Nb2SC MAX phase in P63/mmc / PBEsol / density of electronic states g(E) within roughly 0.2 eV on either side of the Fermi level 0.419 states/eV per atom
Zn5S4Te in No. 82 / r2SCAN / harmonic mean of the directional hole effective masses 0.413 m0